DFT results

- γ-SeO₂: r²SCAN+rVV10 shifted to the HSE06 gap long-wavelength refractive index 2.01, high-frequency dielectric constant 4.05, 589 nm refractive index 2.06, Δn (long-wavelength limit) 0.187, birefringence (λ = 589 nm) 0.208, Abbe number Vd 29 [experiment: SeO2 (P42/mbc): refractive index 1.76 (at 589 nm), size of the birefringence 0.03 (at 589 nm)]
- hexagonal Mo₂FeNi₃ in P6₃/mmc: r2SCAN heat of formation 0.00 eV/atom
- KPd2O3 in R-3m: r²SCAN + spin-orbit coupling valence-band spin splitting 0.00 meV, valence-band spin-splitting coefficient α 0.00 eV Å, magnitude of the conduction-band spin splitting 0.00 meV, conduction band spin splitting parameter αc 0.00 eV Å
- trigonal SrMoAsO₆ in P312: r²SCAN+U shifted to the HSE06 gap long-wavelength refractive index 2.06, high-frequency dielectric constant 4.25, 589 nm refractive index 2.18, Δn (long-wavelength limit) 0.156, birefringence (λ = 589 nm) 0.262, photon energy at which the direct absorption coefficient reaches 1 μm⁻¹ 2.38 eV
- monoclinic La₄BiSb₂Te in P2/m: r²SCAN+rVV10 bulk resistivity times mean free path along the axis where the product is largest 35.6 ×10⁻¹⁶ Ω m²
- orthorhombic TaCoRuRh in Pmmm: r2SCAN nearest-neighbour Co–Ru distance 2.66 Å, nearest-neighbour Ta–Rh distance 2.66 Å
- rhombohedral Pd₃Te₂ in R32: r2SCAN electronic density of states at the Fermi level N(EF) 0.34 per eV per atom
- monoclinic Sc₂Nb₃C₄ in C2/m: r2SCAN atomic volume 12.9 Å^3/atom
- monoclinic La₂IrSi in P2₁/m: r2SCAN electronic density of states at the Fermi level N(EF) 0.79 per eV per atom
- orthorhombic Y₃CoC₄ in Immm: r2SCAN Vzz(Co) 2.09 ×10²¹ V/m², asymmetry parameter of the electric field gradient at Co 0.70, Co quadrupolar coupling magnitude 21.3 MHz, Co NQR frequency ν_NQR (highest line) 4.32 MHz, Vzz(C) -2.19 ×10²¹ V/m², asymmetry parameter of the electric field gradient at C 0.64
- triclinic Mg₄GaBi₂ in P1: r2SCAN ⟨V_Bader⟩(Mg) 8.4 Å³, ⟨V_Bader⟩(Ga) 42.5 Å³, ⟨V_Bader⟩(Bi) 48.1 Å³
- C4H6N2O4 in P-1: r²SCAN+rVV10 nearest-neighbour H–N distance 1.01 Å, nearest-neighbour C–H distance 1.09 Å, nearest-neighbour C–O distance 1.21 Å
- tetragonal Zr₂Pt₂In in P4₂/mnm: r2SCAN CIE L* 78, redness (a*) -1, b* (CIELAB color) 1, C* value in CIELAB color space 1
- triclinic Li₃Ni₃MnO₈ in P-1: r²SCAN+U electron band mass 5.10 m0
- tetragonal CoZnAs in P4/nmm: r2SCAN electronic density of states at the Fermi level N(EF) 0.36 per eV per atom
- orthorhombic BaAg₂GaAl in Imm2: r2SCAN Ga quadrupolar coupling magnitude 17.6 MHz, Ga NQR frequency ν_NQR (highest line) 8.82 MHz, Vzz(Al) 1.18 ×10²¹ V/m², asymmetry parameter of the electric field gradient at Al 0.34, Al quadrupolar coupling magnitude 4.18 MHz, Al NQR frequency ν_NQR (highest line) 1.23 MHz